Simulation summary

Sr3In11 (Immm), r2SCAN structure, axes a < b < c by r²SCAN + spin-orbit coupling -> mean Fermi velocity 7.66 ×10⁵ m/s
initially bare MgO(100) after substitution of 0.7 O per nm², each by 2 F, lateral cell area of 1.41 nm² by r²SCAN+rVV10 (remark: from a provisional projection) -> mean F-Mg ICOHP (added F bonded to 2 Mg) -1.28 eV, mean F-Mg bond order ICOBI (added F bonded to 2 Mg) 0.13
bare Ti(0001) surface, etch step HBr(g) → Br (on 3 Ti) + H (on 3 Ti) (HBr breaking its H-Br bond), lateral cell area of 1.19 nm² by r²SCAN+rVV10 (remark: not checked against measurements; r2SCAN+rVV10's magnetism here may be an artefact) -> reaction energy (from the separated reactants to the product) -3.79 eV
cyclo[CH2CH2CH2CHCH] ring adsorbed on the Si-terminated TiSi2(111) surface (C54 structure) by rev-vdW-DF2 -> shortest bond from adsorbate C to surface Si 1.98 Å, shortest bond from adsorbate C to surface Ti 2.54 Å, longest C-C bond length within the adsorbate 1.56 Å
zinc-blende AlAs (F-43m), Ti on Al's site, charge +1, no free-carrier scattering, 1e20 defects/cm³ by HSE06 (partly with r²SCAN force constants) + T-matrix and Boltzmann transport (remark: the same calculation in r2SCAN missed its lab check on dopants that give free carriers) -> lattice thermal conductivity at 300 K (with only the defect's mass change) 84.6 W/(m K)
bare Cu(111) surface, reaction MoCl5 → MoCl4* + Cl* at a full inhibitor layer of acetic acid (bound by AcOH → C2H3O2* + ½ H2; 6.7 per nm²), less one molecule per cell,, lateral cell area: 1.48 nm² by rev-vdW-DF2//r²SCAN+rVV10 (remark: not checked against measurements; the inhibitors move aside, over an unknown barrier; the top may be a constrained point on the way into the layer) -> transition-state energy (relative to the separated reactants) -0.85 eV, shift of the transition-state energy by the inhibitor (inhibited less uninhibited surface, each at its best site) 1.54 eV
isolated neutral K–Hf diatomic system, lowest-energy electronic solution found, vs. two non-interacting atoms by scalar-relativistic LDA (remark: not checked against measurements; lacks spin-orbit coupling, which matters here) -> interaction energy (1.6 Å apart) 12.63 eV, interaction energy (1.8 Å apart) 5.624 eV, interaction energy (2 Å apart) 2.463 eV, interaction energy (2.2 Å apart) 1.006 eV, interaction energy (2.4 Å apart) 0.256 eV, interaction energy (2.6 Å apart) -0.172 eV
elementary step MoHOCl2* + * → MoOCl2* + H* on Mo(110) by harmonic transition-state theory on r²SCAN+rVV10//rev-vdW-DF2 (remark: the same calculation in rev-vdW-DF2 missed its lab check on barriers; only an estimate, as no saddle converged) -> log10 of the backward rate constant in s⁻¹ (300 °C, per site at unit coverages) 11.4
the aqueous cleavage of the Si-N bond of SiF3-NH2 (a cluster model of silicon nitride) by H3PO4, 3 further explicit waters, etchant at 1 mol/L, associative path by ωB97M-V/SMD//B3LYP-D4 (remark: this method missed its lab check; another path, with a much lower barrier, may be taken instead; ωB97M-V's Si-N barriers are far below those from measured etch rates) -> Gibbs energy barrier at 25 °C (largest rise from the reactants or any minimum reached first) 67.2 kJ/mol, log10 of the Eyring rate per bond in s⁻¹ (25 °C, 1 mol/L of etchant) 1.0
gas-phase dissociative electron attachment e⁻ + SbH2(NEtMe) → SbH(NEtMe)⁻ + H by ωB97M-V//ωB97X-D3(BJ) (remark: not checked against measurements) -> thermochemical threshold energy at 0 K 1.47 eV
amorphous gallium-zinc oxide (1:1 Ga:Zn), O atom (bonded to 2 Ga and 1 Zn at 1.82 to 1.96 Å), undefected host, quenched structure no. 1 by r²SCAN with semicore states (remark: such values missed their lab check; a learned potential made the glass) -> quadrupole coupling C_Q of ¹⁷O 5.60 MHz
amorphous HfO2 with an unpassivated surface, etch step *Hf + *OH + HBr(g) → *Hf-Br + H2O(g) (HBr turning OH into H2O; once the site has reacted with 1 HBr), lateral cell area of 1.19 nm² by HSE06-D3(BJ)//r²SCAN+rVV10 (remark: not checked against measurements; one patch of a glass that a learned potential made; the barrier may be largely the molecule's release from another site) -> activation barrier (from the adsorbed state) 1.45 eV, transition-state energy (relative to the separated reactants) 0.69 eV, reverse barrier (from the adsorbed products) 0.75 eV